Calculated properties

gallium mononitride, manganese–vacancy defect pair (Mn_{Ga}–Va_{Ga}), charge 0, spin 5/2, about Cs symmetry, nucleus: Ga with 4 N at 1.93 to 1.95 Å, 4.51 Å from the atom with the most spin, mean of 2 alike; r2SCAN on HSE06 geometries (remark: may be spin-contaminated); nuclear quadrupole coupling constant (NQCC) of gallium-69 10.5 MHz; Voronoi atomic spin population ρ -0.006 electrons